| crystal | symmetry | case | theory | remark | energy of substitution [eV] |
|---|---|---|---|---|---|
| VCo6Ge | P4/mmm | In substituting for Ge, 1 in 4 | r²SCAN | doubtful | 0.83 |
| Ag1 Se4 Zr2 | I4_1/amd, tetragonal | Ti_{Zr}, 1 of 8 replaced | PET-OMat-S (machine-learned potential) | - | 0.65 |
| alpha-SnS | - | As_{S}, 1 of 16 replaced | HSE06 | doubtful: it includes the strain energy of another functional's geometry | 1.61 |
| Al1 C2 Hf4 Se1 | P-6m2, hexagonal | S_{Se}, 1 of 4 replaced | PBEsol | - | -0.75 |
| B7 Mg1 | Imma, orthorhombic | Hg_{B} (site 1 of 5), 1 of 28 replaced | r²SCAN | - | 7.65 |
| Ge6 S1 Te5 | P1, triclinic | P_{Te} (site 4 of 5), 1 of 10 replaced | r²SCAN | - | 0.68 |
| RhKCs$_2$F$_6$ | No. 225 | substitutional Rb impurity at the K site, 1 in 4 | r²SCAN | - | 0.31 |
| Ca2 In1 Pd1 | P4/mmm, tetragonal | Hg_{In}, 1 of 8 replaced | r2SCAN+SOC | doubtful: it includes the strain energy of another functional's geometry | -0.23 |
| hexagonal HfB2 | - | Mo_{Hf}, 1 of 8 replaced | LDA+SOC | - | 2.28 |
| Cu3N | Pm-3m | Sn substituting for Cu, 1 in 24 | GAM | doubtful | 0.57 |
| Pt3 Rb2 S4 | Fmmm, orthorhombic | Bi_{S}, 1 of 16 replaced | r²SCAN | - | 2.04 |
| LaCu4Ga | F-43m | Ni substituting for Cu, 1 in 16 | LDA | doubtful: it includes the strain energy of another functional's geometry | -0.07 |
| Ca1 O4 Sc2 | I4_1/amd, tetragonal | S_{O}, 1 of 16 replaced | MACE-MPA-0+D3(BJ) (machine-learned potential) | - | 3.38 |
| Ni1 Se6 V2 | C2/m, monoclinic | Hf_{V}, 1 of 6 replaced | PET-MAD-S 1.6 (machine-learned potential) | doubtful: it includes the strain energy of another functional's geometry | -1.47 |
| Bi3Se4 | R-3m | Ge substituting for Bi (site 2 of 2), 1 in 12 | BEEF-vdW | doubtful: it includes the strain energy of another functional's geometry | -0.15 |
| Nb3CrFe8 | Cm | Ru substituting for Fe (site 1 of 4), 1 in 24 | PBEsol | doubtful | 0.26 |
| rock-salt CaO | - | Si_{O}, 1 of 16 replaced | HSE06 | doubtful: it includes the strain energy of another functional's geometry | 11.14 |
| Ag1 In1 Se2 | R-3m, rhombohedral | Zn_{In}, 1 of 7 replaced | HSE06 | doubtful: it includes the strain energy of another functional's geometry | 0.94 |
| Al2 La3 Mg1 | P4/mmm, tetragonal | Ni_{Al}, 1 of 8 replaced | PBEsol | - | 0.43 |
| In1 Ir2 Nb2 | P4/mbm, tetragonal | Sn_{In}, 1 of 6 replaced | TM | doubtful: it includes the strain energy of another functional's geometry | -0.11 |
| Si2 Zr1 | C2/c, monoclinic | vanadium replacing Zr, 1 of 10 replaced | optB88-vdW | doubtful: it includes the strain energy of another functional's geometry | 1.96 |
| Al2 Ca1 Pt1 Zn1 | I4mm, tetragonal | Au_{Zn}, 1 of 9 replaced | r²SCAN | - | -0.91 |
| SC16 GaAs | Pa-3 | Br substituting for As, 1 in 16 | PBEsol | - | 0.20 |
| Al1 Ga2 P3 | P3m1, trigonal | Zn_{Al} (site 1 of 2), 1 of 8 replaced | LDA | doubtful: it includes the strain energy of another functional's geometry | 1.43 |
| Mg2 Pd9 Ti1 | P4/mmm, tetragonal | Sc_{Ti}, 1 of 4 replaced | r²SCAN | - | -0.63 |
| ordered In0.2Ga0.8P0.4Sb0.6 | Cm, monoclinic | Pb_{Ga} (next to 1 P and 3 Sb), 1 of 12 replaced | optPBE-vdW | doubtful: it includes the strain energy of another functional's geometry | 1.39 |
| kotoite-type Mn3B2O6 | - | S_{O} (site 1 of 2), 1 of 24 replaced | r²SCAN | not the ground state | 3.88 |
| LiAg3Br4 | I-42m | Pb substituting for Li, 1 in 4 | HSE06 | doubtful: it includes the strain energy of another functional's geometry | 4.15 |
| NaCl-type YS | - | Te_{S}, 1 of 16 replaced | SCAN | doubtful: it includes the strain energy of another functional's geometry | 2.29 |
| In1 Pt4 Sr2 Zn3 | P-4m2, tetragonal | Sn_{In}, 1 of 4 replaced | r2SCAN+D3(BJ)-ATM | - | -0.07 |
| fluorite-type PtSn2 | Fm-3m, cubic | Lu_{Sn}, 1 of 16 replaced | r2SCAN+SOC | - | -2.16 |
| FeB4 | Pnnm | C substituting for B (6-fold site), 1 in 32 | PET-OMat-S (machine-learned potential) | - | 1.86 |